Simulation summary

Cd₂SnPbAs₂Sb₂ [P1, #1]
functional: DFT (LDA)
remark: doubtful: it includes the strain energy of another functional's geometry
mixing energy relative to CdSnAsSb and CdPbAsSb in the Cc structure: 0.302 meV atom⁻¹